## BaPtGa₃, (100) thin film, ~11 Å thick, outermost Ga replaced by Ge
r2SCAN meta-GGA results
DOS within ~0.2 eV of E_F: 0.537 states/eV per atom

## Sc₂PBi in P6₃/mmc, (112̄0) surface plane, 5.7 Å thin film
DFT (PBEsol) results
DOS within ~0.2 eV of E_F: 0.911 states/eV per atom

## Au₃GaSn in P2₁/m, (100) surface plane, 10.9 Å thin film
r²SCAN+SOC results
DOS within ~0.2 eV of E_F: 0.322 states/eV per atom

## ScMoC2, (11-20) film, about 8 Å thick (on the ordered crystal's own axes), with Lu for the outermost Sc
HISS results
DOS within ~0.2 eV of E_F: 0.115 states/eV per atom
spin polarisation of the electronic states near the Fermi level: 98.67 %
maximum site-projected spin moment: 0.882 μ_B